Crystal & Space group & Case & Theory & Remark & Result \\
\hline
Ca$_{2}$La$_{4}$CoNi$_{3}$ intermetallic & Cm, No. 8 & +2% (001) biaxial strain & PET-OMat-S (machine-learned potential) & without LO-TO splitting & highest-frequency Γ mode without LO–TO splitting 153 cm^-1 \\
Rb2In2SiGe3O12 & P1 & - & r2SCAN & - & volumetric mass density 5.115 g/cm³; mean nearest-neighbour distance 1.855 angstrom; a 5.620 angstrom; lattice parameter b 7.032 angstrom; unit cell dimension c 7.113 angstrom; average Rb-site bond length (8 nearest neighbors) 2.825 angstrom \\
lanthanum lutetium yttrium oxide (LaLuY$_{2}$O$_{6}$) & Pm, No. 6 & +1% [100] uniaxial strain & PBEsol & - & strain-induced change in total energy 0.518 meV atom⁻¹; uniaxial tensile stress (negative in compression) 1.210 GPa \\
Al$_{3}$AsSb$_{2}$ & P3m1, No. 156 & - & LDA & - & enthalpy of formation -0.2 eV/atom \\
YScCdAg intermetallic & F$\bar{4}$3m, No. 216 & - & vdW-DF3-opt1 & without LO-TO splitting & highest-frequency Γ mode without LO–TO splitting 168 cm^-1 \\
SrGe$_{4}$O$_{9}$ & C2, No. 5 & - & r2SCAN & - & volumetric mass density 4.939 g/cm³; mean nearest-neighbour distance 1.814 angstrom; a 7.298 angstrom; lattice parameter b 11.42 angstrom; unit cell dimension c 4.662 angstrom; lattice parameter β (conventional cell) 115.4 ° \\
Mo3PtS7Te & P3m1 & - & r2SCAN+rVV10 & - & enthalpy of formation -0.6 eV/atom \\
ordered Hg$_{0.25}$Zn$_{0.25}$Cd$_{0.5}$S$_{0.25}$Se$_{0.75}$ & Cm, No. 8 & - & TASK & - & hole effective mass (harmonic mean over directions) 0.318 m_e \\
MoMn$_{2}$Al intermetallic & Fm$\bar{3}$m, No. 225 & - & LDA & - & density of electronic states g(E) within roughly 0.2 eV on either side of the Fermi level 0.900 states/eV per atom; average v$_{F}$ 2.108 10⁵ m/s; electron spin polarization in an energy window around E$_{F}$ -77.34 %; maximum local spin moment 0.685 Bohr magnetons \\
GaAl3PAs3 & Amm2 & -1.5% biaxial strain in the (001) plane & r2SCAN & - & lowest optical phonon frequency at Γ (imaginary shown as negative) 74.91 cm^-1; directionally averaged lattice thermal conductivity κ$_{L}$ at 300 K 48.12 W/(m K); direction-averaged lattice contribution to the thermal conductivity at 300 K with every element isotopically pure 48.96 W/(m K) \\
LuInB$_{2}$O$_{6}$ & R$\bar{3}$, No. 148 & - & LDA & - & bulk modulus B$_{0}$ 176 GPa \\
HfPtSSe$_{3}$ & P3m1, No. 156 & - & HSE06+D3(BJ) & - & calculated min. direct gap 1.435 eV \\
hafnium indium nitride (Hf$_{2}$InN$_{2}$) & P2/m, No. 10 & - & rVV10 & - & average distance d$_{avg}$ from In to the 3 nearest atoms 3.031 angstrom; average distance d$_{avg}$ from Hf to the 3 nearest atoms 2.203 angstrom \\
Ir2ZnAl & P4/mmm & - & rev-vdW-DF2 & - & volume 14 Å³/atom \\
indium monoxide & I4/mmm, No. 139 & - & HSE06 & - & calculated bandgap energy 1.6 eV \\
titanium silicide (Ti$_{2}$Si) & Immm, No. 71 & - & r2SCAN & - & volumetric mass density 4.487 g/cm³; mean nearest-neighbour distance 2.697 angstrom; a 3.145 angstrom; lattice parameter b 3.422 angstrom; unit cell dimension c 8.515 angstrom; average Si-site bond length (12 nearest neighbors) 2.804 angstrom \\
CaWO4 & I41/a & +1.5% shear strain between [001] and [110] & HSE06 & - & calculated min. direct gap 5.708 eV \\
ordered Sr$_{0.5}$Ca$_{0.5}$LiSn & P$\bar{3}$m1, No. 164 & - & PET-OMAD-S (machine-learned potential) & - & polycrystalline shear modulus in the Voigt-Reuss-Hill approximation 19.94 GPa; E$_{VRH}$ 49.12 GPa; Poisson's ratio ν$_{H}$ in the Hill approximation 0.231; isotropic aggregate V$_{P}$ 3.764 km/s; polycrystalline transverse sound velocity 2.225 km/s; elastic-constant Debye temperature T$_{D}$ 247.6 K \\
potassium palladium telluride (K$_{2}$PdTe$_{2}$) & Immm, No. 71 & - & PBEsol & - & highest Γ-point phonon frequency of the simulation cell 202.8 cm^-1 \\
francium sodium tantalum oxide (FrNa$_{2}$TaO$_{4}$) & I$\bar{4}$2m, No. 121 & - & r2SCAN & - & conduction-band effective mass 0.49 m_e \\
BaHBrCl & Pm, No. 6 & +1% biaxial strain in (001), no Poisson relaxation & PBEsol & without LO-TO splitting & highest-frequency Γ mode without LO–TO splitting 4121 cm^-1 \\
ordered SnS$_{0.25}$Se$_{0.75}$ & Pmmm, No. 47 & - & r2SCAN+SOC & - & volume 26 Å³/atom \\
ordered Ga$_{0.25}$Al$_{0.75}$N & P3m1, No. 156 & +1.2% [0001] uniaxial strain & HSE06+BSE & - & index of refraction n at a wavelength of 589 nm accounting for electron-hole attraction 2.237 \\
Mg2NiCu & Fm-3m & - & LDA & - & enthalpy of formation -0.1 eV/atom \\
Sc$_{2}$RhZn intermetallic & P4/mmm, No. 123 & - & HSE06 & - & volume 18 Å³/atom \\
beta-molybdenum disilicide & P6$_{2}$22, No. 180 & - & PET-OMat-S+D3(BJ) (machine-learned potential) & - & lowest optical phonon frequency at Γ (imaginary shown as negative) 185.2 cm^-1 \\
lead bismuth niobium oxide (Pb$_{2}$BiNbO$_{6}$) & R3, No. 146 & fixed Sn$_{2}$BiNbO$_{6}$ cell & rVV10 & - & lowest optical phonon frequency at Γ (imaginary shown as negative) 61.59 cm^-1 \\
Sc$_{2}$SeP & R$\bar{3}$m, No. 166 & - & HISS & - & density of electronic states g(E) within roughly 0.2 eV on either side of the Fermi level 0.303 states/eV per atom; average v$_{F}$ 6.965 10⁵ m/s \\
lead chromium fluoride (PbCrF$_{6}$) & R$\bar{3}$, No. 148 & - & vdW-DF-C09 & - & magnetization M 0.2 μ_B/atom \\
ordered Sn$_{0.125}$Si$_{0.875}$ & I$\bar{4}$2m, No. 121 & -2% (001) biaxial strain & r2SCAN & - & strain perpendicular to the (001) plane 1.514 % \\
ScCu$_{4}$Ga intermetallic & Cmmm, No. 65 & - & LDA & - & enthalpy of formation -0.3 eV/atom \\
ordered LaYTe$_{0.5}$Se$_{1.5}$At$_{2}$ & Cm, No. 8 & - & rVV10 & - & conduction-band effective mass 1.36 m_e \\